Calculated properties

According to r²SCAN+rVV10, Cs4KBiTaO3 in Cmc2_1 has a calculated VBM–CBM gap of 0.00 eV.

According to hybrid DFT (HSE06), columbite iron(II) niobate has a calculated VBM–CBM gap of 2.00 eV. Experimentally, it has a band gap of 2.08 eV (columbite, Fe2+ to Nb5+ charge transfer).

According to DFT (r2SCAN), Sr2SnGeS4 in Cm has a calculated VBM–CBM gap of 1.12 eV.

According to hybrid DFT (HSE06), t-zirconia has a calculated VBM–CBM gap of 5.71 eV. Experimentally, it has a band gap of 5.8 eV (tetragonal).

At the HSEsol level, AgIn23Sb8S48 in Pm shows a calculated VBM–CBM gap of 1.89 eV.

According to hybrid DFT (HSE06), MgIn2As2 in P6_3/mmc has a calculated VBM–CBM gap of 0.00 eV.

At the hybrid DFT (HSE06) level, Sc2In4O9 in P-3c1 shows a calculated VBM–CBM gap of 4.01 eV.

At the hybrid DFT (HSE06) level, CeBiHf6Si8O32 in I-42m shows a calculated VBM–CBM gap of 1.05 eV.

At the r²SCAN+rVV10 level, Bi14SnTcAs8S12 in P3m1 shows a calculated VBM–CBM gap of 0.62 eV.

At the HSEsol level, W8Sb16O47S in P1 shows a calculated VBM–CBM gap of 1.98 eV.

According to hybrid DFT (HSE06), K3Gd(BO3)2 in Pnma has a calculated VBM–CBM gap of 5.18 eV.

According to hybrid DFT (HSE06), Pr2Ti3O9 in Imma (remark: 4f levels left out) has a calculated VBM–CBM gap of 3.76 eV.

At the hybrid DFT (HSE06) level, AuHf2(PO4)3 in R-3c shows a calculated VBM–CBM gap of 4.03 eV.

According to DFT (r2SCAN), Ba4NiFeMo2O12 in P4/mmm has a calculated VBM–CBM gap of 0.00 eV.

At the GW (G0W0 from r²SCAN) level, α-sodium aluminate shows a calculated VBM–CBM gap of 8.52 eV.

According to hybrid DFT (HSE06), K12Zn5GeS12 in P1 has a calculated VBM–CBM gap of 2.54 eV.

According to hybrid DFT (HSE06), potassium sulfide in Pnma has a calculated VBM–CBM gap of 3.44 eV.

At the DFT (r2SCAN) level, PdTe3 in P-3m1 shows a calculated VBM–CBM gap of 0.00 eV.

At the hybrid DFT (HSE06) level, Ba7Cu8PtSi16O48 in P1 shows a calculated VBM–CBM gap of 3.29 eV.

According to hybrid DFT (HSE06), RbPaO3 in Pm-3m has a calculated VBM–CBM gap of 4.97 eV.

According to hybrid DFT (HSE06), AgHg(BF4)F6 in R-3 has a calculated VBM–CBM gap of 3.18 eV.

At the hybrid DFT (HSE06) level, Sr2Sc2O5 in C2/m shows a calculated VBM–CBM gap of 5.26 eV.

At the hybrid DFT (HSE06) level, InAlSi2Se6 in I4/mcm shows a calculated VBM–CBM gap of 1.68 eV.

According to hybrid DFT (HSE06), TlSr2Cl5 in P2_1/c has a calculated VBM–CBM gap of 5.23 eV.